DFT results

Within harmonic transition-state theory on r²SCAN+rVV10//rev-vdW-DF2, decomposition of surface-bound PF3 to PF2* and F* on Ru/Si-terminated CsCl-type RuSi (110) (remark: the same calculation in rev-vdW-DF2 missed its lab check on barriers) is found to have a log10 k_fwd (s⁻¹) at 200 °C of -1.5, a log10 k_fwd (s⁻¹) at 300 °C of 1.0, a log10 k_fwd (s⁻¹) at 400 °C of 2.7, a log10 of the reverse reaction rate per site in s⁻¹ at unit coverages and 300 °C of 2.2 and a reactive sticking coefficient at 300 °C (log10) of -0.2.

Within harmonic transition-state theory on r²SCAN+rVV10//rev-vdW-DF2, the surface reaction Mo(NH2)(CO)3(ads) → Mo(NH2)(CO)2(ads) + CO(ads) on Mo/N-terminated β-Mo2N(001) (remark: the same calculation in rev-vdW-DF2 missed its lab check on barriers) is found to have a log10 k_fwd (s⁻¹) at 200 °C of 10.0, a log10 k_fwd (s⁻¹) at 300 °C of 10.4 and a log10 k_fwd (s⁻¹) at 400 °C of 10.7.

Within harmonic transition-state theory on rev-vdW-DF2, the reaction Ta(N(CH3)2)5* + H* → Ta(N(CH3)2)4* + HN(CH3)2* on Al-terminated Al3Ta(110) (remark: this method missed its lab check on barriers; the saddle is only one stage's, and another may be higher; a lower minimum lies just before the saddle; DFT didn't follow the whole path) is found to have a log₁₀(k1/s⁻¹), forward step, per site with θ = 1 for each adsorbed reactant, T = 200 °C of 3.7, a log₁₀(k1/s⁻¹), forward step, per site with θ = 1 for each adsorbed reactant, T = 300 °C of 5.2 and a log₁₀(k1/s⁻¹), forward step, per site with θ = 1 for each adsorbed reactant, T = 400 °C of 6.3.

Within harmonic transition-state theory on rev-vdW-DF2, the reaction N(CH3)2* + N2H4* → HN(CH3)2* + NH2NH* on N-terminated ε-TaN(10-11) (remark: this method missed its lab check on barriers) is found to have a log₁₀(k1/s⁻¹), forward step, per site with θ = 1 for each adsorbed reactant, T = 200 °C of 10.0, a log₁₀(k1/s⁻¹), forward step, per site with θ = 1 for each adsorbed reactant, T = 300 °C of 10.4, a log₁₀(k1/s⁻¹), forward step, per site with θ = 1 for each adsorbed reactant, T = 400 °C of 10.8 and a log10 of the reverse reaction rate per site in s⁻¹ at unit coverages and 300 °C of 5.4.

the reaction Ru(CH3)Cp(CO)2* → Ru(CH2)Cp(CO)2* + H* on Ru(0001) was studied in harmonic transition-state theory on RPBE//rev-vdW-DF2 (remark: it probably has a faster way to split), where its log10 k_fwd (s⁻¹) at 200 °C equals 9.6, its log10 k_fwd (s⁻¹) at 300 °C equals 10.1, its log10 k_fwd (s⁻¹) at 400 °C equals 10.5, its log10 of the reverse reaction rate per site in s⁻¹ at unit coverages and 300 °C equals 4.3 and its reactive sticking coefficient at 300 °C (log10) equals -5.5.

the reaction Mo(PhEt)2* + O* → Mo(PhEt)* + cyclo[C(CH2CH3)(O)CHCHCHCHCH]* on Mo(110) (PhEt: ethylbenzene) was studied in harmonic transition-state theory on rev-vdW-DF2 (remark: this method missed its lab check on barriers; the path may rise further; only an estimate, as no saddle converged), where its log₁₀(k1/s⁻¹), forward step, per site with θ = 1 for each adsorbed reactant, T = 200 °C equals -3.0, its log₁₀(k1/s⁻¹), forward step, per site with θ = 1 for each adsorbed reactant, T = 300 °C equals -0.3, its log₁₀(k1/s⁻¹), forward step, per site with θ = 1 for each adsorbed reactant, T = 400 °C equals 1.5 and its log10 of the reverse reaction rate per site in s⁻¹ at unit coverages and 300 °C equals -13.5.

Within harmonic transition-state theory on optB88-vdW//rev-vdW-DF2, the loss of one H atom from adsorbed CH3CCHC to the Co/Si-terminated CoSi2(110) surface, leaving CH2CCHC* and H* (remark: the same calculation in rev-vdW-DF2 missed its lab check on barriers) is found to have a log10 k_fwd (s⁻¹) at 200 °C of 7.1, a log10 k_fwd (s⁻¹) at 300 °C of 8.0, a log10 k_fwd (s⁻¹) at 400 °C of 8.7 and a log10 of the reverse reaction rate per site in s⁻¹ at unit coverages and 300 °C of 10.4.

the reaction Al(C2H5)3* → Al(C2H5)2* + C2H5* on Al/Ni-terminated NiAl(110) precovered with 3.0 (Cp) per nm² (in-plane cell area 1.64 nm²) was studied in harmonic transition-state theory on optB88-vdW//rev-vdW-DF2 (remark: the same calculation in rev-vdW-DF2 missed its lab check on clean surfaces' barriers; may be too fast, as any rise to the separated fragments isn't counted), where its log10 k_fwd (s⁻¹) at 200 °C equals -4.5, its log10 k_fwd (s⁻¹) at 300 °C equals -1.9, its log10 k_fwd (s⁻¹) at 400 °C equals 0.0 and its log10 of the reactive sticking coefficient at 300 °C, neglecting site blocking by the layer equals -10.7.

the reaction Al(CH3)F* → Al(CH3)* + F* on Al-terminated γ-TiAl(110) was studied in harmonic transition-state theory on optB88-vdW//rev-vdW-DF2 (remark: the same calculation in rev-vdW-DF2 missed its lab check on barriers), where its log10 k_fwd (s⁻¹) at 200 °C equals 8.6, its log10 k_fwd (s⁻¹) at 300 °C equals 9.4, its log10 k_fwd (s⁻¹) at 400 °C equals 9.9 and its log10 of the reverse reaction rate per site in s⁻¹ at unit coverages and 300 °C equals 11.7.

Within harmonic transition-state theory on r²SCAN+rVV10//rev-vdW-DF2, CHCHCHCH(ads) → CHCHCH(ads) + CH(ads) on Al-terminated theta-CuAl2(001) (remark: the same calculation in rev-vdW-DF2 missed its lab check on barriers) is found to have a log10 k_fwd (s⁻¹) at 200 °C of 3.8, a log10 k_fwd (s⁻¹) at 300 °C of 5.4, a log10 k_fwd (s⁻¹) at 400 °C of 6.6 and a log10 of the reverse reaction rate per site in s⁻¹ at unit coverages and 300 °C of -1.4.

Within harmonic transition-state theory on optB88-vdW//rev-vdW-DF2, CCHCC* dissociation into CHC* and C2* on the Al/Ir-terminated IrAl(110) surface (remark: the same calculation in rev-vdW-DF2 missed its lab check on barriers) is found to have a log10 k_fwd (s⁻¹) at 200 °C of 1.0, a log10 k_fwd (s⁻¹) at 300 °C of 3.0, a log10 k_fwd (s⁻¹) at 400 °C of 4.5 and a log10 of the reverse reaction rate per site in s⁻¹ at unit coverages and 300 °C of 1.7.

Within harmonic transition-state theory on rev-vdW-DF2, HCO* → CO* + H* on the Si-terminated tetragonal MoSi2(112) surface (remark: this method missed its lab check on barriers) is found to have a log10 k_fwd (s⁻¹) at 200 °C of 3.6, a log10 k_fwd (s⁻¹) at 300 °C of 5.6, a log10 k_fwd (s⁻¹) at 400 °C of 6.9 and a log10 of the reverse reaction rate per site in s⁻¹ at unit coverages and 300 °C of 5.2.